First-principles data

Q: What does DFT (r2SCAN) give for O at the Σ3 (110) twist grain boundary in bcc Mo (interstitial, 2.37 solute atoms per nm²)?
A: The minimum O–Mo separation is 2.03 Å, the Bader charge on the oxygen solute is -1.29 e and the dilation normal to the GB plane relative to the clean GB is 0.12 Å.